Formula, Theory, Remark, Hole barrier [eV]
a-Ta₂O₅/GaN insulator-semiconductor interface, r²SCAN with hybrid band edges, a learned potential made the glass, 1.17
a-Er₀.₆Sr₀.₄O₁.₃/GaN insulator-semiconductor interface, r²SCAN with hybrid band edges, a learned potential made the glass; 4f levels left out, 0.662
a-AlO₁.₀₉N₀.₂₇/GaN insulator-semiconductor interface, r²SCAN with hybrid band edges, a learned potential made the glass, 0.592
a-Mg₂Y₂O₅/GaN insulator-semiconductor interface, r²SCAN with hybrid band edges, a learned potential made the glass, 1.29
"rhombohedral Bi(011̄2) on orthorhombic BiF₃(010), fit 2", r²SCAN+rVV10 with HSE06 band edges, this method failed a lab check: a barrier's change between two metals on one substrate, 4.81
Mg₃Ba in contact with a-HfO₂, r²SCAN with HSE06 band edges, a learned potential made the glass; doubtful, 4.68
Mg3Pt on amorphous HfO2, r²SCAN with HSE06 band edges, a learned potential made the glass; doubtful, 4.56
V₃Al in contact with a-Al₂O₃, r²SCAN with HSE06 band edges, a learned potential made the glass; doubtful, 4.61
IrSr in contact with a-ZrO₂, r²SCAN with HSE06 band edges, a learned potential made the glass; doubtful, 4.31
CaLa in contact with a-SiO₂, r²SCAN with HSE06 band edges, a learned potential made the glass; doubtful, 6.12
PbI₂ monolayer supported on 1T-TaS₂, r²SCAN+rVV10 with HSE06 band edges, "this method failed a lab check: a barrier's change between two contacts, against spectra", 1.54
BiOCl monolayer supported on ZrC(100), r²SCAN+rVV10 with HSE06 band edges, "this method failed a lab check: a barrier's change between two contacts, against spectra", 3.85
Re₃Ti in contact with a-ZrO₂, r²SCAN with HSE06 band edges, a learned potential made the glass; doubtful, 3.88
a-Sc₂Si₂O₇/GaN insulator-semiconductor interface, r²SCAN with hybrid band edges, a learned potential made the glass, 1.58
Y₃Au in contact with a-HfO₂, r²SCAN with HSE06 band edges, a learned potential made the glass; doubtful, 4.64
amorphous Al0.5Si0.5O1.07N0.46 on 4H-SiC, r²SCAN with hybrid band edges, a learned potential made the glass, 1.77